With PET-OMAD-S (machine-learned potential), we obtain for a neutral missing Nb atom (site 2 of 2) in tantalum niobium nitride (TaNb3N4) (space group Imm2) (32-atom simulation cell, with respect to the elemental phases) an energy of formation of 1.49 eV.
With SevenNet-0 (machine-learned potential), we obtain for a neutral Nb vacancy (6-fold site) in TaNbN2 (space group P31m) (36-atom cell, from the pure elements) an energy of formation of 2.64 eV.
Calculations on a neutral Ge antisite on the Sn site in SnGeSiN4 (space group P21/m) (28-atom simulation cell, with respect to the elemental phases) with DFT-r2SCAN (remark: doubtful: it includes the strain energy of another functional's geometry) yield an energy of formation of -0.56 eV.
Calculations on a neutral B interstitial in sodium platinum boride (NaPt3B) (space group P6/mmm) (30-atom simulation cell, with respect to the elemental phases) with LAK (remark: doubtful: it includes the strain energy of another functional's geometry) yield an energy of formation of 0.33 eV.
With DFT-r2SCAN, we obtain for a neutral interstitial He atom in potassium zirconate (space group Pnma) (24-atom simulation cell, with respect to the elemental phases) an energy of formation of 0.64 eV.
Calculations on a neutral missing Mo atom (site 1 of 2) in titanium molybdenum nitride (TiMoN2) (space group P3m1) (32-atom simulation cell, with respect to the elemental phases) with DFT-PBE yield an energy of formation of 1.92 eV.
With MACE-MPA-0+D3(BJ) (machine-learned potential), we obtain for a neutral missing Sn atom (site 1 of 3) in SnSiC2 (space group P3m1) (36-atom simulation cell, with respect to the elemental phases) an energy of formation of 4.06 eV.
With DFT-r2SCAN, we obtain for a neutral interstitial F atom in GaAlB4N6 (space group Pm) (24-atom simulation cell, with respect to the elemental phases) an energy of formation of 2.95 eV.
With SevenNet-l3i5+D3(BJ) (machine-learned potential), we obtain for a neutral Li interstitial in Ba4Ti2PtO10 (space group Cmce) (34-atom cell, from the pure elements) an energy of formation of -0.92 eV.
Calculations on a neutral missing W atom in tin tungstate (space group I41md) (24-atom simulation cell, with respect to the elemental phases) with PET-OMAD-S (machine-learned potential) yield an energy of formation of 1.91 eV.
Calculations on a neutral Co-on-V antisite in VCoSi (space group F-43m) (24-atom cell, from the pure elements) with DFT-PBEsol yield an energy of formation of 2.34 eV.
With DFT-PBE, we obtain for a neutral missing Al atom (site 4 of 4) in indium aluminum nitride (InAl2N3) (space group P3m1) (36-atom simulation cell, with respect to the elemental phases) (remark: doubtful: it includes the strain energy of another functional's geometry) an energy of formation of 8.34 eV.
With MACE-MPA-0 (machine-learned potential), we obtain for a neutral missing Sb atom (site 1 of 2) in In2PSb (space group R3m) (32-atom simulation cell, with respect to the elemental phases) an energy of formation of 0.92 eV.
Calculations on a neutral C antisite on the Si site in Ge2SiC (space group P-4m2) (32-atom simulation cell, with respect to the elemental phases) with DFT-PBE (remark: doubtful: it includes the strain energy of another functional's geometry) yield an energy of formation of 0.24 eV.
Calculations on a neutral missing Se atom (site 1 of 2) in sodium platinum selenide (NaPt2Se3) (space group P63mc) (24-atom simulation cell, with respect to the elemental phases) with revTPSS (remark: doubtful: it includes the strain energy of another functional's geometry) yield an energy of formation of 2.72 eV.
Calculations on a neutral Ge vacancy in antifluorite Mg2Ge (space group Fm-3m) (24-atom cell, Mg-rich) with vdW-DF-C09 (remark: doubtful) yield an energy of formation of 1.61 eV.
With DFT-PBEsol, we obtain for a neutral Al antisite on the Pb site in lead aluminum tin oxide (PbAl2SnO6) (space group R3) (40-atom simulation cell, with respect to the elemental phases) an energy of formation of -2.36 eV.
Calculations on a neutral missing Sr atom in strontium aluminum silicide (SrAlSi) (space group P-6m2) (24-atom simulation cell, with respect to the elemental phases) with DFT-PBEsol yield an energy of formation of 2.88 eV.
With PET-OMat-S (machine-learned potential), we obtain for a neutral missing Zn atom in zinc germanate (space group I-42d) (28-atom simulation cell, with respect to the elemental phases) an energy of formation of 6.15 eV.
With PET-MAD-S 1.6+D3(BJ) (machine-learned potential), we obtain for a neutral Sb antisite on the Bi site (site 2 of 3) in Bi3Sb3SeTe8 (space group P1) (30-atom simulation cell, with respect to the elemental phases) an energy of formation of 0.36 eV.
With PET-OMAD-S+D3(BJ) (machine-learned potential), we obtain for a neutral Te antisite on the Se site (site 1 of 3) in Sb4SSe3Te2 (space group P1) (30-atom simulation cell, with respect to the elemental phases) an energy of formation of 0.27 eV.
Calculations on a neutral Rh antisite on the Na site in sodium lithium rhodium oxide (Na2LiRh3O6) (space group C2/m) (36-atom simulation cell, with respect to the elemental phases) with DFT-r2SCAN yield an energy of formation of 4.76 eV.
Calculations on a neutral S antisite on the Mo site in 2H-molybdenum disulphide (space group P63/mmc) (S-rich chemical potentials, 24 atoms per supercell, biaxial ε_∥ = +1% in (0001)) with MACE-MPA-0+D3(BJ) (machine-learned potential) yield an energy of formation of 2.34 eV.
Calculations on a neutral N interstitial in gallium aluminum nitride (GaAl3N4) (space group Pm) (32-atom simulation cell, with respect to the elemental phases) with PET-OMat-S (machine-learned potential) yield an energy of formation of 4.24 eV.